1. aqueous-phase scission of the aluminum–phosphorus bond in AlCl₂(H₂O)-PH₂ (a molecular model for AlP) by H₃PO₄, with 3 extra explicit water molecules and 1 M etchant, route where the new group first attaches to the metal: PBE0-D3(BJ)/SMD//B3LYP-D4 (remark: this method missed its lab check; the change with temperature is unreliable; the vibrations don't confirm a saddle; the metal has fewer neighbors than in many solids, so may react far more easily than its film; the metal may hold too few waters; ωB97M-V's barriers on metals are below measured ones) log10 k (Eyring, per bond, k in s⁻¹, 80 °C, 1 M etchant) 7.1, log10 k (Eyring, per bond, k in s⁻¹, 160 °C, 1 M etchant) 8.1
2. Si₃Ge (space group P-4m2) in which In replaces 0.521% of the Si atoms (1.9×10²⁰ cm⁻³), ordered alloy, neutral dopants (periodic supercell), site neighbored by 2 Si and 2 Ge, pristine r2SCAN lattice, site symmetry mm2, spin-orbit coupling excluded: r²SCAN (remark: not checked against measurements; another form is close in energy, and other methods may prefer it; the Fermi level is uncertain) penetration of the Fermi level into the valence band 0.093 eV, depth of the Fermi level below the CBM 0.586 eV